Computed values

| compound | symmetry | system | functional | result |
|---|---|---|---|---|
| La4O4TeS | #65 | +1.6% biaxial strain in the (100) plane | r2SCAN | maximum first-shell La–neighbour separation r_max 2.381 angstrom; out-of-plane strain normal to (100) -0.913 % |
| Na2La4Ta2S11O | P1 | at 1.5 GPa | r2SCAN | maximum first-shell La–neighbour separation r_max 3.273 angstrom; volume change -2.535 % |
| YLaRbKTe4 | #10 | +1.6% biaxial strain in the (001) plane | HSE06 | maximum first-shell La–neighbour separation r_max 3.248 angstrom; out-of-plane strain normal to (001) -1.241 % |
| AuLaS2 | #11 | +2.4% uniaxial strain along [100] | PBEsol | maximum first-shell La–neighbour separation r_max 2.894 angstrom; average transverse strain -0.649 % |